Computed values

Compound & Symmetry & System & Method & Remark & Result \\
\hline
CuAl2 & I4/mmm & at 6 GPa & SevenNet-l3i5 (machine-learned potential) & - & lowest optical-branch frequency at the BZ center (negative for an imaginary mode) 172.0 1/cm \\
PtIr & P4/mmm & - & PBE & - & lowest optical-branch frequency at the BZ center (negative for an imaginary mode) 134.9 1/cm \\
ordered Zr0.25Hf0.75O2 & P2/m & - & PBE & doubtful & electron effective mass 0.97 m₀ \\
Bi3SbTe6 & R3m & -1% biaxial strain in the (0001) plane & PBE+D3(BJ) & - & mean atomic volume 32.8 Å^3/atom \\